1. Cu₃Ac₂Sr₄Ba₆O₆N₆ [Immm, no. 71]: PBEsol ΔHf -1.53 eV/atom
2. WTl₄O₅ [I4, no. 79]: r²SCAN+U ΔHf -1.42 eV/atom
3. Pd₂Li₂B [P4/mbm, no. 127], face: (0 0 1): r²SCAN relative area of the {001} form in the equilibrium morphology 31 %
4. Mo₃AgO₁₀ [P2/c, no. 13], (010)-oriented surface, on: anion: r²SCAN+U energy of adsorption Ead of H bound to an anion -1.76 eV
5. Hf₂₂UMgO₂₄N₁₆ [P1, no. 1]: r²SCANh density ρ 8.94 g/cm3, E_hull (compound itself excluded from the hull) 49 meV atom⁻¹
6. CoScSi [P4/nmm, no. 129]: r²SCAN density ρ 4.85 g/cm3, E_hull (compound itself excluded from the hull) 40 meV atom⁻¹, atomization energy per atom 5.22 eV/atom, total DOS at the Fermi energy 0.53 per eV per atom
7. Hf₇ThC₈ [Fm3̄m, no. 225]: LDA shear modulus G 170 GPa, Young's modulus 413 GPa
8. Ga₈In₉Cu₁₈GdO₃₆ [P1, no. 1]: r²SCAN (remark: the magnetic order is undecided) magnetic moment per atom 0.10 μ_B/atom
9. Hf₆ScN₉ [P3̄1m, no. 162]: r²SCAN magnetic moment per atom 0.00 μ_B/atom
10. KCuO2 [Cmcm]: the study of doping limits (r²SCAN, against HSE06's band edges) p-type doping limit above the VBM 1.13 eV, CBM energy minus n-type Fermi-level pinning energy -0.99 eV
11. PbS₃ [P4̄2₁m, no. 113]: rev-vdW-DF2 density ρ 5.70 g/cm3, E_hull (compound itself excluded from the hull) 75 meV atom⁻¹
12. ZrLa₄N₅ [C2/m, no. 12]: r²SCAN atomic volume 17.0 Å3/atom